Computed values

r2SCAN+SOC predicts that a tungsten substitutional on molybdenum (WMo) in tetragonal Mo2MgSi2 (space group P4/mbm) (1 in every 12 substituted) has a near-Fermi-level density of states (DOS, window half-width ≈ 0.4 eV) of 0.190 states/eV per atom.